DFT results

| compound | theory | remark | bond dissociation enthalpy at 298 K [kJ/mol] |
|---|---|---|---|
| gas-phase reaction La(NMe2)3 → La(NMe2)2 + NMe2 | CCSD(T)//PBE0-D3(BJ) | not checked against measurements | 330.6 |